Simulation summary

- monoclinic BeZnCd$_{4}$Te$_{6}$ (Cm): r2SCAN energy of formation -0.54 eV per atom
- NaLiHgF6 (P312): PBEsol energy of formation -1.75 eV per atom
- orthorhombic SrAuGa$_{2}$Sn (Imm2): LDA energy of formation -0.56 eV per atom
- rhombohedral TiCrC$_{2}$ (R3m): r2SCAN energy of formation -0.43 eV per atom
- cubic TaPtGa (F$\bar{4}$3m): r2SCAN energy of formation -0.70 eV per atom
- trigonal LiRuF$_{6}$ (P312): RPA@r2SCAN energy of formation -2.04 eV per atom
- rhombohedral B$_{6}$C (R$\bar{3}$m): PBEsol energy of formation -0.01 eV per atom
- orthorhombic LaTaSe$_{4}$ (Cmc2$_{1}$): MACE-MPA-0 (machine-learned potential) energy of formation -1.13 eV per atom
- rhombohedral TiVC$_{2}$ (R3m): SevenNet-0 (machine-learned potential) energy of formation -0.59 eV per atom
- hexagonal ZrIrGe (P$\bar{6}$m2): PBEsol energy of formation -0.86 eV per atom
- monoclinic Na$_{2}$In$_{3}$Br$_{2}$Cl$_{3}$ (Cm): PBEsol energy of formation -1.14 eV per atom
- monoclinic Cs$_{2}$K$_{2}$Cd$_{4}$As$_{3}$P (Cm): PET-MAD-S 1.6 (machine-learned potential) energy of formation -0.53 eV per atom
- tetragonal Sr$_{2}$CrTaO$_{6}$ (I4/m): PBEsol (remark: not the ground state) energy of formation -2.89 eV per atom
- hexagonal Y$_{3}$LiNiCuAl$_{3}$ (P$\bar{6}$): MS2 (remark: doubtful: it includes the strain energy of another functional's geometry) energy of formation -0.41 eV per atom
- orthorhombic HfAuNiCu (Pmmm): HSE06 (remark: doubtful: it includes the strain energy of another functional's geometry) energy of formation -0.12 eV per atom
- Sb2Te2SeS (P-1): HSE06 (remark: doubtful: this method may have relaxed the cell to another structure than the given one) energy of formation -0.14 eV per atom